Calculated properties

Heusler ScAu2Al, neutral Au-site vacancy, 32-atom cell, from the pure elements by PBEsol → defect formation energy 1.23 eV
ordered Hf1.5Zr1.5NbN4 [C2/m], neutral Nb-site vacancy, 48-atom cell by MS1 → N(E) within ~0.4 eV of EF 0.273 states/eV per atom